## TlGeI2Cl (space group No. 8)
HSE06 with spin-orbit coupling results
VBM Rashba splitting coefficient calculated with HSE06: 0.22 eV Å
HSE06 overall share of conduction-band-edge spins along a single axis: 95 %
difference between the minimum direct gap and the fundamental gap (HSE06+SOC): 0.01 eV
overall uniaxial spin fraction at the valence band maximum in HSE06: 53 %
valley splitting at the valence band maximum (HSE06): 0.000 meV

## KTlSe (space group No. 129)
DFT-r2SCAN results
crystallographic density Dx: 5.38 g/cm^3
energy above the convex hull of competing phases: 71 meV/atom
E_coh: 2.65 eV atom⁻¹

## LiY2Ti2O5S2 (space group No. 71)
DFT-r2SCAN results
photon-energy span of the optically clear window above the lowest-lying plasmon mode: 1.80 eV
spectral width of the hyperbolic region: 0.50 eV
CIE 1976 a,b chroma: 8
CIE L*: 47
color coordinate a*: -1
CIELAB yellow-blue coordinate b*: -8

## PaPS (space group No. 29)
DFT-r2SCAN results
ΔEf: -1.42 eV atom⁻¹

## Hg2SiTe4 (space group No. 82)
DFT-HSE06 results
net magnetic moment μ: 0.00 μ_B/atom

## SrYbNi2N2 (space group No. 115)
DFT-r2SCAN results
calculated energy band gap: 0.00 eV

## TlYTe2 (space group R-3m)
DFT-r2SCAN results
volume: 35.0 Å³/atom

## RbSbO2 (space group No. 15)
GW (G0W0@r²SCAN) results
calculated energy band gap: 4.14 eV

## ScCuH2 (space group No. 123)
DFT-r2SCAN results
net magnetic moment μ: 0.09 μ_B/atom

## SrHgI (space group No. 129)
r²SCAN+rVV10 results
ΔEf: -1.12 eV atom⁻¹

## NaTiF5 (space group No. 71)
DFT-PBEsol results
static dielectric constant ε0: 12.2

## BiThTe (space group No. 129)
r²SCAN, for the best-conducting or the mean polarisation results
energy ħω_pl of the lowest plasma resonance (highest-conductivity or mean polarisation): 15.86 eV

## CaLa2H4O2 (space group No. 44)
DFT-r2SCAN results
crystallographic density Dx: 4.40 g/cm^3
E_coh: 4.58 eV atom⁻¹

## Na3TcO2N2 (space group No. 5)
r²SCAN+rVV10 results
net magnetic moment μ: 0.00 μ_B/atom

## Li4ScTaN4 (space group P2/m)
DFT-r2SCAN results
crystallographic density Dx: 5.44 g/cm^3
energy above the convex hull of competing phases: 56 meV/atom
E_coh: 4.97 eV atom⁻¹

## Ag2ZnP2O7 (space group P42/mnm)
DFT-r2SCAN results
crystallographic density Dx: 4.81 g/cm^3
energy above the convex hull of competing phases: 19 meV/atom
E_coh: 4.58 eV atom⁻¹